## ordered Ge0.5Si0.5C in R3m
r²SCAN results
single-crystal elastic constant C33: 513.8 GPa
single-crystal elastic constant C44: 158.9 GPa
Poisson's ratio νH in the Hill approximation: 0.163
calculated Vickers hardness (empirical relation): 27.26 GPa
longitudinal sound velocity vl (polycrystalline): 9.812 km/s
polycrystalline shear wave velocity: 6.226 km/s